N on Si's site with added H near the interface of SiO2 on Si0.75Ge0.25(001) strained to Si (in the Si0.75Ge0.25, 2.4 Å away from interface 1) was studied in HISS (remark: one site in one model; shallow levels aren't counted; includes a wider rearrangement of the stack), where its equilibrium trap charge state with the Fermi level at Ev of Si0.75Ge0.25 equals 1 e and its stable charge state for the Fermi level at the Si0.75Ge0.25 conduction band minimum equals -1 e.